Computed values

Q: What does r2SCAN+rVV10 with HSE06 band edges give for Cu3VSe4 (110) (P-43m) covered by CaPdF6 (01-12) (R-3)?
A: The valence offset (film less substrate) is -3.33 eV and the conduction offset (film less substrate) is -0.589 eV.

Task: estimate the r2SCAN+rVV10 with HSE06 band edges result for Fm-3m HfO2(111) on R-3m Ca2PI(0001).
Answer: valence offset (film less substrate) -1.89 eV and conduction offset (film less substrate) 1.22 eV

Q: What does r2SCAN+rVV10 with HSE06 band edges give for ZnTe (110) (F-43m) covered by Mg2Si (110) (Fm-3m)?
A: The valence offset (film less substrate) is 0.862 eV and the conduction offset (film less substrate) is -0.634 eV.

Q: What does r2SCAN+rVV10 with HSE06 band edges give for CuAlS2 (101) (I-42d) covered by InS (100) (Pnnm)?
A: The valence offset (film less substrate) is -0.643 eV and the conduction offset (film less substrate) is -1.89 eV.

Q: What does r2SCAN+rVV10 with HSE06 band edges give for MoTe2 (0001) (P6_3/mmc) covered by RbPrSe2 (10-14) (R-3m) (remark: 4f levels left out)?
A: The valence offset (film less substrate) is -0.00115 eV and the conduction offset (film less substrate) is 1.31 eV.

Task: estimate the r2SCAN+rVV10 with HSE06 band edges result for Pmc21 ScAlN2(010) [wurtzite (10-10)] on C2/c BiVO4(010).
Answer: valence offset (film less substrate) 0.765 eV and conduction offset (film less substrate) 1.84 eV

Q: What does r2SCAN+rVV10 with HSE06 band edges give for CuInS2 (110) (I-42d) covered by Ba3P14 (010) (P2_1/c)?
A: The valence offset (film less substrate) is -1.14 eV and the conduction offset (film less substrate) is 0.103 eV.

Q: What does r2SCAN+rVV10 with HSE06 band edges give for P-3m1 Hf2N2S(0001) on P63/mmc Na3Sb(0001)?
A: The valence offset (film less substrate) is -1.73 eV and the conduction offset (film less substrate) is -0.866 eV.

Q: What does r2SCAN+rVV10 with HSE06 band edges give for Ge3N4 (10-10) (P31c) covered by Ag2SeO4 (011) (Fddd)?
A: The valence offset (film less substrate) is -0.649 eV and the conduction offset (film less substrate) is -2.44 eV.

Q: What does r2SCAN+rVV10 with HSE06 band edges give for GeS (100) (Pnma) covered by NaCl (110) (Fm-3m)?
A: The valence offset (film less substrate) is -2.47 eV and the conduction offset (film less substrate) is 2.53 eV.

Task: estimate the r2SCAN+rVV10 with HSE06 band edges result for SrTiO3 (100) (Pm-3m) covered by Sm2O2Te (102) (I4/mmm) (remark: 4f levels left out).
Answer: valence offset (film less substrate) 2.49 eV and conduction offset (film less substrate) 1.18 eV

Task: estimate the r2SCAN+rVV10 with HSE06 band edges result for Ge (100) (Fd-3m) covered by LaSeF (10-14) (P6_3/mmc), fit 4.
Answer: valence offset (film less substrate) -2.28 eV and conduction offset (film less substrate) -0.507 eV

Task: estimate the r2SCAN+rVV10 with HSE06 band edges result for Pnma CaTiO3(100) on Pnma Ca2Si(011).
Answer: valence offset (film less substrate) -3.75 eV and conduction offset (film less substrate) -0.501 eV

Task: estimate the r2SCAN+rVV10 with HSE06 band edges result for SnO2 (100) (P4_2/mnm) covered by TbN (100) (Fm-3m) (remark: 4f levels left out).
Answer: valence offset (film less substrate) 3.55 eV and conduction offset (film less substrate) 1.43 eV

Task: estimate the r2SCAN+rVV10 with HSE06 band edges result for InP (110) (F-43m) covered by CsICl2 (12-32) (R-3m).
Answer: valence offset (film less substrate) -1.30 eV and conduction offset (film less substrate) 0.525 eV

Task: estimate the r2SCAN+rVV10 with HSE06 band edges result for SrTiO3 (100) (Pm-3m) covered by SrZn2P2 (10-11) (P-3m1).
Answer: valence offset (film less substrate) 3.03 eV and conduction offset (film less substrate) 1.14 eV